First-principles data

| compound | space group | system | theory | remark | result |
|---|---|---|---|---|---|
| Pt2Si | P63/mmc | - | r2SCAN, from the Fermi surface | - | mean plasma frequency 5.22 eV |
| L11 CoPt | R-3m | double counting: fixed, bands: r2scan, kelvin: 300 | r2SCAN+DMFT at 300 K with a fixed double counting | - | resistivity's change with a tenth of the assumed scattering rate 32 %; paramagnet's electronic thermal conductivity at 300 K by DMFT 36.4 W/(m K) |
| ScCoB4 | Pbam | - | r²SCAN | - | density 4.76 g/cm³; cohesive energy 6.24 eV/atom; states at Fermi level 0.309 per eV per atom |
| TiHf3B2C3 | #156 | - | r²SCAN | - | volume 11.2 Å³ per atom |
| PaKO3 | #167 | - | r2SCANh | without LO-TO splitting | highest zone-center phonon frequency 839 cm⁻¹ |
| CsSb2I7 | #42 | - | r2SCAN+rVV10 | - | density 4.76 g/cm³; energy above competing phases 65 meV/atom; cohesive energy 2.24 eV/atom |
| pyrite-type manganese disulfide | - | - | r2SCAN with the gap of HSE06, with independent particles | - | film's extinction coefficient k at 193 nm 1.07; film's refractive index n at 193 nm 2.71 |
| ordered In0.5Al0.5Sb | #122 | - | r2SCAN+rVV10 | - | lowest optical vibration at Γ 48 cm⁻¹; highest vibration at Γ, with the longitudinal shift 320 cm⁻¹; polar coupling factor 1/ε∞ − 1/ε0 0.0106 |